DFT results

At the r2SCAN+rVV10 level, the reaction Si2H6(g) → SiH3* + SiH3* (dissociative adsorption; SiH3 goes to the C atom and SiH3 to the Si atom) at an atom of a step's edge and a top atom bonded to it (bare Si and bare C) on 4H-polytype SiC, (000-1) surface with bilayer steps, remaining dangling bonds terminated by H (slab model with a 2.62 nm² lateral cell) shows a d(Si–C) at the TS (bond formed) of 2.11 Å, a TS distance between the two Si atoms that become bonded of 2.78 Å, a TS bond length of the Si–Si bond that is cleaved of 2.43 Å and a minimum possible magnitude of the imaginary frequency at the saddle point of 207 cm⁻¹.
According to r2SCAN+rVV10, the reaction 2 SiC4H11O3* → SiC4H10O3* + C4H10 + SiH2O3* at a full inhibitor layer of butyltrihydroxysilane (bound by Si(nBu)(OH)3 → SiC4H11O3* + ½ H2; 5.4 per nm²) on bare W(110) (1.48 nm² cell) (remark: other bonds change too) has a d_TS(Si–C) of the bond cleaved in the reaction of 2.22 Å, a lower bound on the saddle-point imaginary frequency of 1246 cm⁻¹ and a ΔE_ZPE‡ of -0.16 eV.